Q: What does GGA-PBEsol give for AgInGeSe4 in I-4, tetragonal?
A: The ΔEf is -0.33 eV/atom.

Task: estimate the r²SCAN result for La3BiSe2 in P-3m1, trigonal.
Answer: ΔEf -1.93 eV/atom

Task: estimate the r²SCAN result for Bi2Mo2O7 in Fd-3m, cubic.
Answer: ΔEf -1.73 eV/atom

Task: estimate the OFR2 result for ordered Zr0.5Ti0.5Se2 in P2/m, monoclinic (remark: doubtful: it includes the strain energy of another functional's geometry).
Answer: ΔEf -1.33 eV/atom

Q: What does DFT-LDA give for Sr6As3P in Cm (remark: doubtful: it includes the strain energy of another functional's geometry)?
A: The ΔEf is -1.22 eV/atom.

Task: estimate the HSE result for Au5In in P-62m, hexagonal (remark: doubtful: it includes the strain energy of another functional's geometry).
Answer: ΔEf -0.11 eV/atom

Q: What does GGA-PBEsol give for WV4C5 in P3m1, trigonal?
A: The ΔEf is -0.01 eV/atom.

Q: What does OFR2 give for FGT (Fe3GeTe2) in P6_3/mmc, hexagonal (remark: doubtful: it includes the strain energy of another functional's geometry)?
A: The ΔEf is -0.10 eV/atom.